crystal, case, method, remark, result
"XeF2/a-SiO2 (dried surface, strained exposed Si, 1.4 free OH nm⁻²)", "non-dissociative adsorption, θ = 0.69 nm⁻²", r2SCAN+rVV10, "one small patch, and a learned potential made the glass; the surface is metastable, as it has a lower form; at best metastable, as a reacted form is lower in r2SCAN+rVV10", E_def(surface) 0.88 eV; adsorbate deformation energy 0.32 eV; ΔE_int of the deformed adsorbate and slab -2.13 eV; nonlocal dispersion component of E_ads -0.24 eV; change in zero-point vibrational energy on adsorption 0.04 eV; largest harmonic wavenumber of the adsorbed species 582 cm^-1
"amorphous Al2O3 bearing 7.2 OH per nm², with adsorbed HCHO", "non-dissociative adsorption, θ = 0.90 nm⁻²", r2SCAN+rVV10, "one small patch, and a learned potential made the glass; the surface is metastable, as it has a lower form; at best metastable, as a reacted form is lower in r2SCAN+rVV10", E_def(surface) 0.37 eV; adsorbate deformation energy 0.03 eV; ΔE_int of the deformed adsorbate and slab -1.33 eV; nonlocal dispersion component of E_ads -0.15 eV; change in zero-point vibrational energy on adsorption 0.09 eV; largest harmonic wavenumber of the adsorbed species 3084 cm^-1
SiH2(NEt2)2 adsorbed on β-Si3N4(0001) with 6.0 F and 6.0 NH per nm², "non-dissociative adsorption, θ = 0.67 nm⁻²", r2SCAN+rVV10, -, E_def(surface) 0.01 eV; adsorbate deformation energy 0.04 eV; ΔE_int of the deformed adsorbate and slab -0.79 eV; nonlocal dispersion component of E_ads -0.54 eV
SiMe3(OMe) adsorbed on bare Cu2O(111), "non-dissociative adsorption, θ = 0.81 nm⁻²", r2SCAN+rVV10, -, E_def(surface) 0.42 eV; adsorbate deformation energy 0.16 eV; ΔE_int of the deformed adsorbate and slab -1.82 eV; nonlocal dispersion component of E_ads -0.44 eV